Calculated properties

r²SCAN run on low-density a-InGaZnO4 model with ρ = 4.75 g·cm⁻³, O atom (bonded to 2 Ga and 1 Zn; 3.48 Å from the defect) at interstitial H (charge +1; as a hydroxyl; nearest metals Ga at 2.4 Å, Zn at 2.5 Å, Zn at 2.7 Å, Zn at 2.7 Å and Zn at 3.2 Å) (remark: such values missed their lab check; a learned potential made the glass) finished: ¹⁷O quadrupole coupling constant (C_Q) = 4.85 MHz, quadrupolar asymmetry parameter ηQ = 0.44